{"formula": "Sc2AlIn3N6", "sg": "P31m", "xc": "r2SCANh", "calculated band-gap energy [eV]": 2.5}
{"formula": "BaSrZnP2", "sg": "Cmc21", "xc": "sX-LDA", "calculated band-gap energy [eV]": 0.9}
{"formula": "Y2Ni4AlGe3", "sg": "P-4m2", "xc": "DFT (LDA)", "calculated band-gap energy [eV]": 0.0}
{"formula": "CdSn3Se4", "sg": "R-3m", "case": "(10-10) surface, 3.6 Å film", "xc": "hybrid DFT (HSE06)", "calculated band-gap energy [eV]": 0.8}